Computed values

Compound  Case  Functional  Product-state bond length of the newly formed Ga–P bond [Å]  Product-state bond length of the newly formed C–In bond [Å]
bare InP(111)A-(2×2)  reaction Ga(C2H5)3(g) → Ga(C2H5)2* + C2H5* (dissociative adsorption; Ga(C2H5)2 goes to the P atom and C2H5 to the In atom) at two bonded surface atoms (bare In and bare P), 1.80 nm² cell  r2SCAN+rVV10  2.43  2.19